First-principles data

Within rev-vdW-DF2, selenium-site chlorine in Pb₅S₅SeSn in #156 (1/4 substitution) (remark: doubtful: it includes the strain energy of another functional's geometry) is found to have a substitution energy of -0.58 eV.

InMg₄Pt₄Zn₃ in #215 was studied in r2SCAN, where its bulk modulus equals 93 GPa.

A neutral vacant zirconium site (site 2 of 3) in As₂HfSb₂Zr₃ in #156 (32-atom supercell, elemental reference states) was studied in HSE06 (remark: doubtful: it includes the strain energy of another functional's geometry), where its defect formation energy equals 3.25 eV.

Within LDA, Pb substituting for Sc in rock-salt ScN in Fm-3m (1 in 16) (remark: doubtful: it includes the strain energy of another functional's geometry) is found to have a substitution energy of 7.21 eV.

Within HISS+SOC, the (0001) surface of CsMo₃S₃ in #176 (t_film = 8.8 Å) is found to have an electron affinity of 3.96 eV.

Within BEEF-vdW, neutral sodium on the tantalum site (site 2 of 2) in NaO₉Sr₂Ta₃ in #164 (30-atom supercell, elemental reference states) (remark: doubtful: it includes the strain energy of another functional's geometry) is found to have a defect formation energy of 0.14 eV.

A neutral rhodium self-interstitial in As₃Ca₂Rh₄Ti in #115 (30-atom host supercell) was studied in r2SCAN, where its largest shift of a host atom equals 1.185 Å.

Bi₃In₄SbSn₄ in #156 was studied in MACE-MPA-0 (machine-learned potential), where its energy of formation equals 0.02 eV per atom.

Within r2SCAN, GeN₄Si in #14 is found to have a computed band gap of 3.63 eV.

Neutral rhodium on the palladium site in AlCuPdRh in #216 (32-atom supercell, elemental reference states) was studied in r2SCAN, where its defect formation energy equals 0.30 eV.

Al₄Ga₃InN₆P₂ in #8 was studied in HSE06, where its computed band gap equals 0.72 eV.

Within SevenNet-0 (machine-learned potential), iodine-site selenium in potassium dichloroiodate (KICl₂) in #166 (1/7 substitution) (remark: doubtful: it relaxed to a cell whose proportions differ from the given one's by over 8%) is found to have a substitution energy of 0.84 eV.

A neutral vacant sulfur site in BaCu₃S₃ in #148 (28-atom host supercell) was studied in PBEsol, where its density of states within about 0.4 eV of the Fermi level equals 0.444 states/eV per atom.

Al₈Pd₇Si in #65 (mid pair) was studied in r2SCAN (remark: doubtful), where its interaction energy of the pair (negative for attraction) equals 0.540 eV.

O₅TiV₂ in #63 was studied in PBEsol, where its energy of formation equals -2.58 eV per atom.

The (010) surface of Ga₃Mg₂Ni in #63 (t_film = 12.7 Å) was studied in PET-OMat-S (machine-learned potential), where its surface energy equals 0.96 J/m².

Within LDA, As₂Mo₂P in #8 is found to have a computed band gap of 0.00 eV.

Within r2SCAN+rVV10, a neutral I vacancy in K2TeBr4I2 in C2/m (36-atom cell, from the pure elements) is found to have a defect formation energy of 1.56 eV.

A 2D slab of antimony trisulfide (Sb₂S₃) in #14 (1L) was studied in HISS, where its electron affinity equals 3.27 eV.

Within LDA, Al₂Sc₂Zn in #127 (remark: doubtful) is found to have a density of states within about 0.2 eV of the Fermi level of 0.419 states/eV per atom.

Mn2AlCoC4 in C2 was studied in r2SCAN (remark: doubtful), where its volume equals 10.6 Å³ per atom.

magnesium polonide (MgPo) in #216 was studied in HSE06, where its bulk modulus equals 32 GPa.

Zirconium-site hafnium in CoScZnZr in #216 (12.5% Hf-doped) was studied in r2SCAN, where its density of states within about 0.4 eV of the Fermi level equals 0.558 states/eV per atom, its spin polarisation near the Fermi level equals 17.33 %, its net spin moment of the cell equals 5.118 μB and its largest spin moment on one atom equals 1.597 μB.

The (010) surface of NaC in Immm (13.5 Å film) was studied in HLE17, where its electron affinity equals 2.07 eV.

Fe₂Ni₃PdPt₂ in #12 was studied in PBEsol, where its lattice constant a equals 7.454 Å, its lattice constant b equals 7.212 Å, its lattice constant c equals 5.269 Å, its density equals 12.95 g/cm³, its mean distance to the nearest neighbour equals 2.593 Å and its mean distance from Ni to its 12 nearest neighbours equals 2.611 Å.

Sb substituting for P (site 1 of 2) in hexagonal ZrP in P63/mmc (1 in 16) was studied in r2SCAN+rVV10, where its density of states within about 0.4 eV of the Fermi level equals 0.329 states/eV per atom.

CrNb in #221 was studied in PBEsol+SOC, where its density of states within about 0.2 eV of the Fermi level equals 0.858 states/eV per atom.

Within HSE06, Al₄As₃Sb in #8 is found to have an energy of formation of -0.52 eV per atom.

Within MACE-MPA-0+D3(BJ) (machine-learned potential), the (0001) surface of A-type holmium oxide (t_film = 11.5 Å) (remark: not the ground state) is found to have a surface energy of 1.22 J/m².

Within r2SCAN, the (100) surface of Mn₄P₂U in #136 (t_film = 3.5 Å) is found to have a density of states within about 0.2 eV of the Fermi level of 0.754 states/eV per atom, a spin polarisation near the Fermi level of 8.06 % and a largest spin moment on one atom of 3.735 μB.

Within OFR2, neutral platinum on the zinc site (8-fold site) in Mg₅PtZn₄ in #123 (40-atom supercell, elemental reference states) (remark: doubtful: it includes the strain energy of another functional's geometry) is found to have a defect formation energy of -1.73 eV.

Within r2SCAN, TiAuZnGa in P-1 is found to have a bulk modulus of 132 GPa.